{"compound": "FrAgSnCl5F", "space_group": "P1", "method": "HISS", "aggregate shear-wave velocity VS [km/s]": 1.053, "Debye temperature from elastic constants [K]": 110.3}
{"compound": "Mg2CdHgTeSe3", "space_group": "P1, #1", "method": "PET-OMAD-S (machine-learned potential)", "aggregate shear-wave velocity VS [km/s]": 1.532, "Debye temperature from elastic constants [K]": 167.9}
{"compound": "Zn3TeSe2", "space_group": "I2_12_12_1, #24", "method": "Stillinger-Weber (force field)", "aggregate shear-wave velocity VS [km/s]": 2.052, "Debye temperature from elastic constants [K]": 240.7}
{"compound": "Sc6O3N2", "space_group": "C2/m", "method": "SevenNet-l3i5 (machine-learned potential)", "aggregate shear-wave velocity VS [km/s]": 4.350, "Debye temperature from elastic constants [K]": 622.9}
{"compound": "MgAlGaSe2Te2", "space_group": "C2, #5", "method": "PET-OMat-S+D3(BJ) (machine-learned potential)", "aggregate shear-wave velocity VS [km/s]": 1.959, "Debye temperature from elastic constants [K]": 213.7}
{"compound": "Pt4Cu2InGa", "space_group": "I4/mmm", "method": "GGA-PBEsol", "aggregate shear-wave velocity VS [km/s]": 2.205, "Debye temperature from elastic constants [K]": 301.8}
{"compound": "LaPtAu3", "space_group": "Imm2", "method": "r²SCAN", "aggregate shear-wave velocity VS [km/s]": 0.986, "Debye temperature from elastic constants [K]": 120.9}
{"compound": "Y6BiSb2O6", "space_group": "Fmmm, #69", "method": "MACE-MPA-0 (machine-learned potential)", "aggregate shear-wave velocity VS [km/s]": 2.225, "Debye temperature from elastic constants [K]": 273.9}
{"compound": "CoPt5Cu4", "space_group": "P4/mmm", "method": "GGA-PBEsol", "aggregate shear-wave velocity VS [km/s]": 2.262, "Debye temperature from elastic constants [K]": 319.9}
{"compound": "La3YSb3Bi", "space_group": "Immm, #71", "method": "MACE-MPA-0 (machine-learned potential)", "aggregate shear-wave velocity VS [km/s]": 2.138, "Debye temperature from elastic constants [K]": 217.1}
{"compound": "RbCdBiBr5Cl", "space_group": "P1, #1", "method": "PET-OMAD-S (machine-learned potential)", "aggregate shear-wave velocity VS [km/s]": 1.009, "Debye temperature from elastic constants [K]": 101.2}
{"compound": "CdHgZn2Se4", "space_group": "Pm, #6", "method": "GGA-PBEsol", "aggregate shear-wave velocity VS [km/s]": 1.808, "Debye temperature from elastic constants [K]": 206.0}
{"compound": "BeCdGe2As4", "space_group": "I-4, #82", "method": "r²SCAN", "aggregate shear-wave velocity VS [km/s]": 2.823, "Debye temperature from elastic constants [K]": 330.5}
{"compound": "Ca4Cu3AgTe4F4", "space_group": "I-42m, #121", "method": "PET-MAD-S 1.6+D3(BJ) (machine-learned potential)", "aggregate shear-wave velocity VS [km/s]": 1.739, "Debye temperature from elastic constants [K]": 218.5}
{"compound": "La6In2CN", "space_group": "Fm-3m, #225", "method": "PET-OMat-S (machine-learned potential)", "aggregate shear-wave velocity VS [km/s]": 2.499, "Debye temperature from elastic constants [K]": 271.0}
{"compound": "Cd4ZnSTe4", "space_group": "Imm2", "method": "GGA-PBEsol", "aggregate shear-wave velocity VS [km/s]": 1.680, "Debye temperature from elastic constants [K]": 179.1}